| formula | symmetry | system | theory | remark | result |
|---|---|---|---|---|---|
| α-Al2O3 | R-3c, #167 | pair made of a Ga dopant on an Al site and a C dopant on an O site (Ga_Al–C_O), charge +1, spin 1/2, about C1 symmetry | hybrid DFT (HSE06) | this charge is never the stable one | total spin-up minus spin-down population of the Al atoms 0.07 electrons; total spin-up minus spin-down population of the C atoms 0.66 electrons; total spin-up minus spin-down population of the Ga atoms 0.03 electrons; total spin-up minus spin-down population of the O atoms 0.23 electrons |
| AlN | - | pair made of a C dopant on a N site and a Be dopant on an Al site (C_N–Be_Al), charge -1, spin 1/2, about C3v symmetry | PBEsol on HSE06 geometries | - | total spin-up minus spin-down population of the Al atoms 0.08 electrons; total spin-up minus spin-down population of the Be atoms 0.09 electrons; total spin-up minus spin-down population of the C atoms 0.59 electrons; total spin-up minus spin-down population of the N atoms 0.24 electrons |